Simulation summary

With RPBE//rev-vdW-DF2, we obtain for (CH3)3CNH2 adsorbed on Ru(0001) precovered with 1.3 PhEt per nm² (1.59 nm² cell, PhEt: ethylbenzene) (remark: the same calculation in rev-vdW-DF2 missed its lab check on clean surfaces) an adsorption energy (negative values indicate binding) of -0.05 eV.